Task: estimate the PBE result for Al2ScYN4 in Pmm2, no. 25 (ε_biax = -2% in the (001) plane).
Answer: directionally averaged hole effective mass (harmonic mean) 0.427 m_0, energy difference ΔE with respect to the unstrained lattice 12.64 meV/atom and average in-plane stress (σxx + σyy)/2 (tensile > 0) -9.351 GPa

Task: estimate the PBE result for Al2ScIn3N6 in Cm, no. 8.
Answer: directionally averaged hole effective mass (harmonic mean) 1.375 m_0

Q: What does PBE give for a free-standing 2D crystal of MoSeTe?
A: The directionally averaged hole effective mass (harmonic mean) is 0.820 m_0.

Task: estimate the PBE result for ordered Sc0.5In0.5N in P3m1, no. 156 (remark: doubtful).
Answer: directionally averaged hole effective mass (harmonic mean) 0.556 m_0